Calculated properties

## adsorbed SiH2I2 on Cu(111)
optB88-vdW//rev-vdW-DF2 results
remark: the same calculation in rev-vdW-DF2 missed its lab check; an adsorbate has partly split; some starts fell apart, so it may be short-lived
adsorption energy (negative if bound): -2.05 eV
formation energy (against HI(g), SiH4(g) and H2(g)): -3.42 eV

## InGaZnO4 in the amorphous phase, In atom (bonded to 5 O; 3.42 Å from the defect) at interstitial H (charge -1; as H on metal; nearest metals Zn at 1.7 Å, Ga at 1.8 Å, Zn at 2.7 Å, Ga at 2.9 Å and Zn at 3.0 Å)
HSE06 on r2SCAN geometries results
remark: such values missed their lab check, which had only other elements; a learned potential made the glass; usually not the lowest form at this charge
quadrupole coupling C_Q of ¹¹⁵In: -168 MHz

## wurtzite-type Al0.83Sc0.17N with gallium substituted on 33.3% of the cation sites, zero external stress, random alloy modelled by one Al24Ga16Sc8N48 SQS
DFT-r2SCAN results
remark: the same calculation in r2SCAN+rVV10 missed its lab check
optical permittivity perpendicular to c: 4.96
optical permittivity along c: 5.13

## SrRh2As2 (space group I4/mmm), r2SCAN structure
DFT-HSE06 results
product ρλ of resistivity and mean free path (constant mean free path, along a): 17.7 ×10⁻¹⁶ Ω m²
product ρλ of resistivity and mean free path (constant mean free path, along c): 14.9 ×10⁻¹⁶ Ω m²
product ρλ of resistivity and mean free path (constant mean free path, from the conductivity's mean over directions): 16.7 ×10⁻¹⁶ Ω m²

## ZnO, N_i center, charge +2, spin 1/2, about Cs symmetry, nucleus: N with 2 O at 1.33 to 1.36 Å and 1 Zn at 1.97 Å, part of the defect and with the most spin
DFT-HSE06 results
remark: this charge is never the stable one
principal ¹⁴N hyperfine value (smallest in size): 3.19 MHz
principal ¹⁴N hyperfine value (middle in size): 4.49 MHz
principal ¹⁴N hyperfine value (largest in size): 127 MHz
core-polarization part of the isotropic ¹⁴N hyperfine coupling: -40.7 MHz

## short-circuited Mo(110)/Hf0.5Zr0.5O2(001)/Mo(110) capacitor with a polar Pca2_1 film, 8 cation planes thick, ordered alloy, bcc Mo strained to fit the film, abrupt single-domain model, polarization counted from cubic fluorite, with 1/2 O added and 1/2 H added for each outermost cation at its top interface, polarized toward the top interface
r2SCAN+rVV10 results
remark: not checked against measurements
out-of-plane zero-field polarization of the structure in the film's middle (counted from cubic fluorite): 53.8 μC/cm²
electric displacement field in the film's middle: 53.5 μC/cm²
out-of-plane strain in the film's middle (relative to the bulk at the same in-plane lattice): 0.0 %
mean out-of-plane polar cation-anion offset in the bulk: 0.29 Å

## the aqueous equilibrium [MoOF4(HF)] + HF ⇌ [MoF6(H2O)]
DLPNO-CCSD(T)/CBS//B3LYP-D4 plus ωB97M-V/SMD solvation with no outer waters results
remark: not checked against measurements, and ωB97M-V/SMD's mean absolute error on binding constants is 8.1 log units
log10 of the equilibrium constant at 25 °C: -24.8

## a-SiO2 (4.1 OH/nm²), reaction O-H* + Ru(tmm)(CO)3 → O-Ru(CO)3(tmm·H)* (Ru(tmm)(CO)3 = tricarbonyl(trimethylenemethane)ruthenium) at a full inhibitor layer of benzotriazole (bound by benzotriazole + OH* → C6H4N3* + H2O; 2.1 per nm²), less one molecule per cell,, in-plane cell area 1.45 nm², pressure of the gas 10 Pa
transition-state theory on optB88-vdW//r2SCAN+rVV10 results
remark: not checked against measurements; a lower path may exist; one patch of a glass that a learned potential made; the reference layer relaxed to a lower form; the slab has a lower form; with estimated vibrations
Arrhenius activation energy of the reaction from the adsorbed state (250 °C): 1.49 eV
log10 of the rate constant of the reaction from the adsorbed state in s⁻¹ (250 °C): -1.3
log10 of the reverse rate constant in s⁻¹ (250 °C): -0.3
log10 of the forward rate per site in s⁻¹, ignoring the reverse reaction (250 °C): -6.7

## bare W(100), one impact of a neutral 8 eV He atom, incident along the normal, on a line that passes 1.46 Å from W at the top and 1.59 Å from W at the top, slab at 0 K, depths below the host's highest atom, negative above it
r2SCAN molecular dynamics results
remark: one trajectory, not a mean
gain in potential energy (at 0.7 fs): 0.06 eV
gain in potential energy (at 4 fs): 0.21 eV
gain in potential energy (at 7.4 fs): 0.62 eV
gain in potential energy (at 10.9 fs): 1.62 eV
gain in potential energy (at 14.9 fs): 4.15 eV
gain in potential energy (at 20.5 fs): 5.92 eV

## Si-doped Σ7 (321)[-111] symmetric tilt grain boundary in fcc Rh, Rh substitutional site, 2.4 Å off the boundary plane, 1 solute/0.81 nm²
DFT-r2SCAN results
remark: this method missed its lab check
segregation energy from a substitutional site in bulk Rh (negative if bound): -0.07 eV

## monoclinic HfO2 (space group P2_1/c, No. 14), Ag_Hf center, most stable geometry for each charge state
DFT-HSE06 results
remark: the supercell may bias an open shell's anisotropy; not checked against measurements
transition level above the valence band top at a hydrostatic volume change of -1.5% (-2/-3): 3.062 eV
transition level above the valence band top at a hydrostatic volume change of +1.5% (-2/-3): 2.850 eV
transition level above the valence band top at -2% biaxial strain in the (001) plane (-2/-3): 3.110 eV
transition level above the valence band top at +2% biaxial strain in the (001) plane (-2/-3): 2.763 eV
transition level above the valence band top at -1% strain under uniaxial stress along [100] (-2/-3): 3.033 eV
transition level above the valence band top at +1% strain under uniaxial stress along [100] (-2/-3): 2.870 eV

## clean TiN (100) facet, reaction SiMe3(NMe2) → C5H14NSi* + H* (by C-H scission, on the surface's metal atoms; SiMe3(NMe2) = (dimethylamino)trimethylsilane), in-plane cell area 1.16 nm², pressure of the gas 10 Pa
transition-state theory on rev-vdW-DF2//r2SCAN+rVV10 results
remark: this method missed its lab check on sticking probabilities
Arrhenius activation energy of the reaction from the adsorbed state (250 °C): 1.40 eV
log10 of the rate constant of the reaction from the adsorbed state in s⁻¹ (250 °C): -1.2
log10 of the reverse rate constant in s⁻¹ (250 °C): 2.6
log10 of the reaction probability per collision (250 °C): -12.1